Computed values

AgInSn (P3m1), (11-20) surface, 8.5 Å film
functional: DFT-PBE
average nearest-neighbour interatomic distance: 2.920 Å
vertical distance between the film's topmost and bottommost nuclei: 6.971 Å
shortest interatomic distance: 2.809 Å

Cu3Au-type Ag₃Au, (111) surface, 4.7 Å thick layer
functional: EAM (force field)
γ_surf: 0.93 J m-2